DFT results

According to HSE06 with spin-orbit coupling, F2LiLuO (P2_1/c, #14) has a calculated bandgap energy of 6.52 eV.

At the r²SCAN0 level, BaClF (F-43m) shows a calculated bandgap energy of 8.64 eV.

At the r²SCAN level, CsGd(SO4)2 (R32) shows a volume per atom of 17.1 A^3/atom.

According to r²SCAN+rVV10, ordered SbTe0.5Se0.5 (P3m1, #156) has a ρ of 6.18 g/cc, an energy relative to competing phases of 9 meV per atom and an atomization energy per atom of 2.87 eV atom⁻¹.